Simulation summary

rhombohedral In4GaP2Sb3 (R3m, No. 160) by PET-OMat-S (machine-learned potential) → θD from the mean sound velocity 219.0 K
trigonal Mg3As2 by PBEsol → θD from the mean sound velocity 327.0 K
hexagonal LaGa2 (P6/mmm, No. 191), cell parameters taken from YGa2 by PW91 → θD from the mean sound velocity 358.5 K
monoclinic LuScSi2O7 (C2/c, No. 15), ordered, space group C2, 33% unlike pairs by SevenNet-0 (machine-learned potential) → θD from the mean sound velocity 530.5 K